Computed values

Compound & Space group & System & Method & Remark & Result \\
\hline
amorphous mixed oxide of indium, gallium and zinc in the atomic proportions 1:3:6 & - & O atom (bonded to 2 Ga and 2 Zn; 3.44 Å from the defect) at an O vacancy (charge 0; the missing O was bonded to 1 Ga and 3 Zn; nearest metals Ga at 1.6 Å, Zn at 1.7 Å, Zn at 1.8 Å, Zn at 2.7 Å and Zn at 3.0 Å) & r2SCAN & such values missed their lab check; a learned potential made the glass & ¹⁷O NMR quadrupolar coupling parameter C_Q 2.09 MHz; asymmetry η$_Q$ of the quadrupole coupling tensor 0.38 \\
(2×1) O/W(110) surface (1/2 ML O in 3-fold hollows) with an additional 14.2 adsorbed Cl per nm² & - & in-plane supercell area: 1.13 nm2 & r2SCAN+rVV10 & a rebuilt layer, which a real surface needn't reach & initial mean Bader charge of surface W later bonded to 1 added Cl 0.46 e; post-modification mean Bader charge of surface W bound to 1 added Cl 0.71 e; mean back-bond length before the modification step for surface tungsten that takes up 1 added Cl (only bonds to oxygen and tungsten that remain intact) 2.613 Å; average length of intact back bonds to O and W after modification, for surface W bonded to 1 added Cl 2.631 Å \\
Al$_2$O$_3$ & R-3c, #167 & brittle cleavage parallel to the (01-11) crystallographic plane, corundum-type structure, a corrugated cut whose sides interlock by 0.44 Å, with O outermost on both sides & r2SCAN & this cut was chosen for its relaxed work, and a flat one may break fewer bonds & rigid decohesion energy at an opening of 0.15 Å 0.259 J/m2; rigid decohesion energy at an opening of 0.3 Å 0.846 J/m2; rigid decohesion energy at an opening of 0.45 Å 1.563 J/m2; rigid decohesion energy at an opening of 0.6 Å 2.300 J/m2; rigid decohesion energy at an opening of 0.8 Å 3.206 J/m2; rigid decohesion energy at an opening of 1.05 Å 4.144 J/m2 \\
a 2-atom Mn cluster on a free monolayer of MoS2, with one top S in 16 missing & - & lowest form found, unreacted with the surface & HSE06+D3(BJ)//r2SCAN+rVV10 & the same calculation in r2SCAN+rVV10 missed its lab check; each separated part has a vacancy of its own; the flat form isn't level & E$_b$/n relative to isolated adatoms (positive = attractive) -0.95 eV; reaction energy for cluster(N) → cluster(N−1) + isolated adatom, all adsorbed -1.91 eV \\
YCoSi$_2$ & Cmcm, #63 & - & TASK & not checked against measurements & Sharvin conductance per unit area through the (001) plane 0.748 ×10¹⁵ S/m²; Sharvin conductance per unit area through the (100) plane 0.623 ×10¹⁵ S/m²; Sharvin conductance per unit area through the (010) plane 0.323 ×10¹⁵ S/m²; Sharvin conductance per unit area through the (110) plane 0.612 ×10¹⁵ S/m²; Sharvin conductance per unit area through the (101) plane 0.698 ×10¹⁵ S/m²; Sharvin conductance per unit area through the (011) plane 0.733 ×10¹⁵ S/m² \\
β-Si3N4(0001) with 6.0 NH2 and 6.0 NH per nm² & - & band of the skeletal bend at CH bonded to two C and Ru (mixed with the antisymmetric Ru-C stretch of CH bonded to two C and Ru; the lower in wavenumber of 2 such; 2 modes per cell) at the reacting site after the step N-H* + RuCp2 → N-Ru(C5H5)* + CpH, 1.5 nm² cell & HSE06-D3(BJ) & not checked against measurements; the product may have lower forms & infrared intensity per cell for polarization perpendicular to the surface 0.5 km/mol \\
hydroxylated hexagonal La$_2$O$_3$(0001) surface at a coverage of 10.0 OH nm⁻² & - & Al atom (in AlClHO; bonded to O and Cl, and to 2 O of the surface) of the adsorbed product of the step O-AlCl2* + H2O → O-AlCl(OH)* + HCl (earlier: AlCl3 monomer binds at O-H and loses Cl as HCl), 0.83 nm⁻² coverage & r2SCAN ΔSCF on r2SCAN+rVV10 geometries & not checked against measurements; one of several forms of this termination; the surface is metastable, as it has a lower form; the product may have lower forms & Al 2p3/2 XPS shift due to initial-state effects, relative to Al with 3 bonded Cl neighbors in AlCl$_3$ vapor -4.20 eV \\
β-Ga2O3 & C2/m & N on O's site next to S on O's site, charge 0, spin 1/2, on the O site with 3 Ga at a mean 1.91 Å and the O site with 3 Ga at a mean 1.87 Å, about C1 symmetry, nucleus: Ga with 4 O at 1.83 to 1.86 Å, 3.29 Å from the atom with the most spin & r2SCAN on HSE06 geometries & this charge is never the stable one; the sign means little, as η is near 1 & ⁶⁹Ga nuclear quadrupole coupling eQV_zz/h -14.3 MHz \\
ordered Hf$_{0.5}$Zr$_{0.5}$O$_2$ & Pc, #7 & complex of La replacing Hf and Al replacing Zr, polar orthorhombic phase, Hf and Zr in alternate (001) planes, charge -2, atom: Al with 5 O at 1.81 to 2.01 Å, part of the defect & HSE06 ΔSCF on r2SCAN geometries & such values missed their lab check, which had only other elements & Al 2p core-level shift with respect to Al_Hf in the -1 charge state -0.23 eV \\
amorphous InGaZnO4 with 6.9 OH per nm² & - & band of the symmetric C-H stretch of CH3 bonded to C (3 modes per cell) at the reacting site after the step O-H* + Si(OEt)4 → O-Si(OEt)3* + EtOH, 1.2 nm² cell & r2SCAN+rVV10 & one small patch, and a learned potential made the glass; the product may have lower forms & avg. bond length (stretching bonds) 1.094 Å; longitudinal Cartesian force constant between the bonded atoms 29.6 eV/Å² \\
Al(CH3CH(CH2)CH3)2(dmap) adsorbed on Al-terminated Ni2Al3(10-11) & - & dmap: 1-dimethylamino-2-propoxide & rev-vdW-DF2 & - & shortest Al-Al bond length at the adsorbate/surface interface 2.72 Å; shortest O–Al bond length between adsorbate and surface 1.88 Å; shortest N–Al bond length between adsorbate and surface 2.23 Å; intramolecular Al–C bond length of the adsorbed species 2.02 Å; maximum C–C bond distance in the adsorbate 1.54 Å; intramolecular Al–O bond length of the adsorbed species 1.93 Å \\
Al$_3$O$_3$N glass & - & reaction Al-O + HBr → Al-Br + H-O of one molecule with one Al-O bond, one representative bond, length 1.79 Å, reacting Al center with 2 O and 2 N neighbors, departing O with 3 Al at 119° and 139° relative to the bond & r2SCAN on r2SCAN+rVV10 geometries & the same calculation in r2SCAN+rVV10 missed its lab check on reaction energies; a learned potential made the glass; other bonds change too; the search is unsure in glasses with a metal; the molecule falls apart with no barrier; includes a lasting rearrangement of the glass & E(product) − E(empty glass) − E(free molecule) 4.21 eV \\